Simulation summary

Calculations on He trapped at a vacancy of W in WSi2 (I4/mmm) (He next to 10 Si and 4 W) with r²SCAN yield a He vibrational energy ħω (lowest of three modes, frozen host lattice) of 69 meV, a second-lowest of the three local vibrational mode energies of He (host atoms fixed) of 69 meV and a vibrational quantum hν of He in a rigid host (stiffest of three modes) of 79 meV. Calculations on the point defect He_i in Ta2N (P-31m) (energetically preferred site, He with 3 Ta and 3 N neighbors) with r²SCAN yield a He vibrational energy ħω (lowest of three modes, frozen host lattice) of 57 meV, a second-lowest of the three local vibrational mode energies of He (host atoms fixed) of 71 meV and a vibrational quantum hν of He in a rigid host (stiffest of three modes) of 76 meV. With r²SCAN, we obtain for He trapped at a vacancy of Mo in MoN (Pnma) (He next to 6 N and 4 Mo) a He vibrational energy ħω (lowest of three modes, frozen host lattice) of 66 meV, a second-lowest of the three local vibrational mode energies of He (host atoms fixed) of 68 meV and a vibrational quantum hν of He in a rigid host (stiffest of three modes) of 80 meV. With r²SCAN, we obtain for He bound to the Si vacancy in Ni2Si (Pnma) (He at a site neighboring 10 Ni) a He vibrational energy ħω (lowest of three modes, frozen host lattice) of 51 meV, a second-lowest of the three local vibrational mode energies of He (host atoms fixed) of 55 meV and a vibrational quantum hν of He in a rigid host (stiffest of three modes) of 57 meV.